Calculated properties

hybrid DFT (HSE06) run on Si•(Si₂Ge) dangling bond near the HfO2/SiO2/Si0.5Ge0.5(001) interface with the Si0.5Ge0.5 held to the Si in-plane lattice, d = 0.6 Å from interface 4 into Si0.5Ge0.5, lower Si0.5Ge0.5(001)/SiO2 interface (remark: one site in one model; one charge is only metastable; this method failed its lab check on Si and SiC) finished: vertical charge transition level above the Si0.5Ge0.5 VBM (charge +1 → 0) = 0.05 eV, energy gained by relaxing the defect in charge state 0 from the geometry of charge state +1 = 0.42 eV, configuration coordinate displacement ΔQ for the +1/0 transition = 4.1 amu^½ Å
hybrid DFT (HSE06) run on a Ge vacancy near the interface of pseudomorphic Si0.5Ge0.5 on Si(001), 3.5 Å into the Si0.5Ge0.5 from interface 1, at a site bonded to 2 Ge + 2 Si (remark: one site in one model; this method missed its lab check; includes rebonding) finished: vertical charge transition level above the Si0.5Ge0.5 VBM (charge -1 → -2) = 0.70 eV, energy gained by relaxing the defect in charge state -2 from the geometry of charge state -1 = 0.29 eV, vertical charge transition level above the Si0.5Ge0.5 VBM (charge -2 → -1) = 0.23 eV, energy gained by relaxing the defect in charge state -1 from the geometry of charge state -2 = 0.19 eV, configuration coordinate displacement ΔQ for the -1/-2 transition = 7.7 amu^½ Å
hybrid DFT (HSE06) run on H interstitial near the interface of SiO2 and Si0.5Ge0.5(001) strained to Si, 8.4 Å into Si0.5Ge0.5 from interface 1, bonded to 1 Ge + 1 Si at charge +1 and to 1 Si at charge -1 (remark: one site in one model; a metastable level; this method missed its lab check) finished: vertical charge transition level above the Si0.5Ge0.5 VBM (charge +1 → 0) = 0.60 eV, energy gained by relaxing the defect in charge state 0 from the geometry of charge state +1 = 0.08 eV, vertical charge transition level above the Si0.5Ge0.5 VBM (charge 0 → +1) = 0.45 eV, energy gained by relaxing the defect in charge state +1 from the geometry of charge state 0 = 0.07 eV, configuration coordinate displacement ΔQ for the +1/0 transition = 1.5 amu^½ Å